Within GGA-PBEsol, O6SnSr2Ti (I4/m) is found to have a lattice parameter along the a axis of 5.585 angstrom, a cell length c of 8.030 angstrom, a ρ of 5.806 g/cm^3 and a mean nearest-neighbour distance of 2.092 angstrom.
ZnZrO2Se (P4/mmm) was studied in GGA-PBE (remark: doubtful: it includes the strain energy of another functional's geometry), where its formation energy equals -1.67 eV atom⁻¹.
Within AM05, HfMgO6PbTi (F-43m) (remark: doubtful) is found to have an orientationally averaged effective hole mass (harmonic average) of 1.636 m_e.
Within rSCAN, BiCoCuSn (P3m1) (cell parameters taken from AuCuSnBi) is found to have a computed band gap Eg of 0.00 eV.
Within GGA-PBE, Ti6GaPb (P-6m2) (at 2 GPa) (remark: doubtful) is found to have a N(E) within ~0.2 eV of EF of 0.850 states/eV per atom.
Within TPSS, half-Heusler IrMnSb (ε_[001] = +2.4%, uniaxial) is found to have a N(E) within ~0.2 eV of EF of 0.498 states/eV per atom, a mean Fermi velocity ⟨vF⟩ of 4.172 10⁵ m/s, a DOS spin polarization near EF of 42.13 % and a maximum local spin moment of 3.284 Bohr magnetons.
Within MACE-MPA-0 (machine-learned potential), Li2MgO6Si2 (R-3) (remark: without LO-TO splitting) is found to have a highest-frequency Γ mode without LO–TO splitting of 1017 1/cm.
Al3Ga5N8 (P3m1) was studied in GGA-PBE, where its computed direct band gap equals 2.301 eV.